Q: What does r2SCAN with independent particles and HSE06's gap, at long wavelengths give for BaCuSeF (P4/nmm) (gap: HSE06, wavelength: 589, thickness: 500)?
A: The static refractive index in the independent-particle approximation is 2.30 and the Δn(ω→0) in the IPA is 0.147.

Q: What does r2SCAN, against HSE06's band edges give for a Srᵢ center in Ca₂MgO₃ (P3̄m1)?
A: The deepest defect level measured from the nearest band edge is 1.24 eV.

Task: estimate the DFT (r2SCAN) result for BaAuO₂ (C2/m).
Answer: V/N 18.1 Å3/atom

Task: estimate the DFT (r2SCAN) result for the (010) facet of BaMg₂O₃ (Cmc2₁).
Answer: specific surface energy 0.86 J/m²

Task: estimate the DFT (r2SCAN) result for Cu4O(AsO4)2 (P21/c).
Answer: maximum local moment m_max 0.71 μB, spontaneous magnetization 0.00 T and energy of the lowest non-ferromagnetic order relative to the ferromagnetic state -21.3 meV per magnetic atom

Q: What does DFT (r2SCAN) give for ZrMn₆AlSn₅ (P6̄m2)?
A: The V/N is 18.1 Å3/atom.

Task: estimate the DFT (r2SCAN) result for the (101̄0) facet of Nb₂CP MAX phase.
Answer: specific surface energy 1.91 J/m²

Q: What does DFT (r2SCAN) give for LaScCu4 (P6/mmm)?
A: The V/N is 18.0 Å3/atom.

Q: What does DFT (r2SCAN) give for the (121) facet of NbCoRu (Imma)?
A: The specific surface energy is 2.54 J/m².

Q: What does DFT (r2SCAN) give for La₃ThN₄ (Pm3̄m)?
A: The ΔHf is -1.59 eV/atom.

Q: What does r2SCAN+rVV10 give for the (101̄10) facet of Ca₄ZnO₅ (R3̄m) (against: CdTe)?
A: The ionization potential (semilocal DFT) is 4.61 eV and the EA (semi-local DFT) is 0.67 eV.

Q: What does DFT (r2SCAN) give for a neutral Va_O center in Sr₄Nb₅O₁₅ (C2/c) (in the oxygen-rich limit)?
A: The defect formation enthalpy ΔHf is 6.58 eV.

Task: estimate the the study of doping limits (r2SCAN+rVV10, against HSE06's band edges) result for InSb2S4I (C2/m).
Answer: n-type pinning energy below the CBM 0.40 eV

Task: estimate the DFT (r2SCAN) result for a neutral Va_O center in hexagonal perovskite barium nickelate.
Answer: total magnetic moment difference (cell with one vacancy minus perfect cell) 0.00 μB

Q: What does DFT (r2SCAN) give for the (110) facet of Zr₆Ru₇Ga₁₇ (Fm3̄m)?
A: The specific surface energy is 1.62 J/m².

Q: What does the study of adsorption in HSE06+D4 (starting from r2SCAN's structures) give for the (11-20) surface of Ti3Ni4Ga2 (P-3m1)?
A: The oxygen adsorption energy E_ads at the HSE06-D4 level is -2.94 eV, the nitrogen adsorption energy E_ads at the HSE06-D4 level is -2.51 eV and the HSE06+D4 adsorption energy difference (N minus O) is 0.43 eV.